Simulation summary

NaBaLaBr6 (P3), +0.5% biaxial strain in the (0001) plane by HSE06 → volume 31.0 Å³/atom